hexagonal Ru2B3 (space group P6_3/mmc) by HSE06 (remark: not checked against measurements) → ρ₀λ product along a (constant mean free path approximation) 13.1 ×10⁻¹⁶ Ω m², resistivity–mean free path product for transport along c, constant-λ approximation 19.6 ×10⁻¹⁶ Ω m², (ρ₀λ)_avg, average over transport directions, constant mean free path 14.7 ×10⁻¹⁶ Ω m²
L10 ZnPd (space group P4/mmm), geometry optimized at the r²SCAN level by LAK → ρ₀λ product along a (constant mean free path approximation) 14.4 ×10⁻¹⁶ Ω m², resistivity–mean free path product for transport along c, constant-λ approximation 7.35 ×10⁻¹⁶ Ω m², constant-mean-free-path ρλ (harmonic mean over the three principal axes) 10.9 ×10⁻¹⁶ Ω m²
ZrSi2 (space group Cmcm), r2SCAN structure, axes c < a < b by PBEsol → ρ₀λ product along a (constant mean free path approximation) 21.4 ×10⁻¹⁶ Ω m², ρλ along the b axis at constant λ 38.3 ×10⁻¹⁶ Ω m², resistivity–mean free path product for transport along c, constant-λ approximation 18.1 ×10⁻¹⁶ Ω m², constant-mean-free-path ρλ (harmonic mean over the three principal axes) 23.4 ×10⁻¹⁶ Ω m²
monoclinic Sn2Hg2Sr (space group C2/m), crystal structure from r²SCAN, cell edges b, c, a in order of increasing length by PBEsol → constant-mean-free-path ρλ (harmonic mean over the three principal axes) 38.2 ×10⁻¹⁶ Ω m²
tetragonal dimolybdenum nitride by LAK (remark: not checked against measurements; the lattice has imaginary phonons at 295 K in one or more functionals) → ρ₀λ product along a (constant mean free path approximation) 8.05 ×10⁻¹⁶ Ω m², resistivity–mean free path product for transport along c, constant-λ approximation 8.90 ×10⁻¹⁶ Ω m², (ρ₀λ)_avg, average over transport directions, constant mean free path 8.31 ×10⁻¹⁶ Ω m²
hexagonal SnPdSc (space group P-62c), geometry optimized at the r²SCAN level by r2SCAN+SOC → ρ₀λ product along a (constant mean free path approximation) 74.2 ×10⁻¹⁶ Ω m², resistivity–mean free path product for transport along c, constant-λ approximation 22.9 ×10⁻¹⁶ Ω m², constant-mean-free-path ρλ (harmonic mean over the three principal axes) 42.5 ×10⁻¹⁶ Ω m²
tetragonal Pd2BaAs2 (space group I4/mmm), geometry optimized at the r²SCAN level by HSE06 → ρ₀λ product along a (constant mean free path approximation) 14.4 ×10⁻¹⁶ Ω m², resistivity–mean free path product for transport along c, constant-λ approximation 40.1 ×10⁻¹⁶ Ω m², constant-mean-free-path ρλ (harmonic mean over the three principal axes) 18.3 ×10⁻¹⁶ Ω m²
tetragonal tin monophosphide by PBEsol (remark: not checked against measurements) → ρ₀λ product along a (constant mean free path approximation) 8.90 ×10⁻¹⁶ Ω m², resistivity–mean free path product for transport along c, constant-λ approximation 42.5 ×10⁻¹⁶ Ω m², (ρ₀λ)_avg, average over transport directions, constant mean free path 12.1 ×10⁻¹⁶ Ω m²
orthorhombic GaHf (space group Pbcm), r2SCAN-optimized geometry, lattice parameters a > b > c by r2SCAN+SOC → ρ₀λ product along a (constant mean free path approximation) 88.9 ×10⁻¹⁶ Ω m², ρλ along the b axis at constant λ 30.7 ×10⁻¹⁶ Ω m², resistivity–mean free path product for transport along c, constant-λ approximation 17.9 ×10⁻¹⁶ Ω m², constant-mean-free-path ρλ (harmonic mean over the three principal axes) 30.1 ×10⁻¹⁶ Ω m²
trigonal In3Ni2 (space group P-3m1) by r2SCAN+SOC (remark: not checked against measurements) → ρ₀λ product along a (constant mean free path approximation) 12.9 ×10⁻¹⁶ Ω m², resistivity–mean free path product for transport along c, constant-λ approximation 20.0 ×10⁻¹⁶ Ω m², (ρ₀λ)_avg, average over transport directions, constant mean free path 14.6 ×10⁻¹⁶ Ω m²
NiAs-type NiBi (space group P63/mmc) by r2SCAN+SOC (remark: not checked against measurements) → ρ₀λ product along a (constant mean free path approximation) 9.41 ×10⁻¹⁶ Ω m², resistivity–mean free path product for transport along c, constant-λ approximation 11.6 ×10⁻¹⁶ Ω m², (ρ₀λ)_avg, average over transport directions, constant mean free path 10.1 ×10⁻¹⁶ Ω m²
tetragonal Zr2Sb (space group I4/mmm), geometry optimized at the r²SCAN level by LAK → ρ₀λ product along a (constant mean free path approximation) 14.1 ×10⁻¹⁶ Ω m², resistivity–mean free path product for transport along c, constant-λ approximation 32.6 ×10⁻¹⁶ Ω m², constant-mean-free-path ρλ (harmonic mean over the three principal axes) 17.4 ×10⁻¹⁶ Ω m²